crystal & symmetry & functional & result \\
\hline
Y2Pd6Sb3 & P-62m & r2SCAN & average Y Bader charge 1.78 e; average Pd Bader charge -0.53 e; average Sb Bader charge -0.13 e \\
Ba$_2$LaMoO$_6$ & C2/m, No. 12 & r²SCAN+U shifted to the HSE06 gap & static index of refraction (electronic only) 2.20; ion-clamped dielectric constant 4.83; optical constant n at 589 nm 2.27; long-wavelength birefringence 0.059; optical anisotropy Δn (589 nm) 0.057; direct-transition absorption onset at α = 1 × 10⁴ cm⁻¹ 3.09 eV \\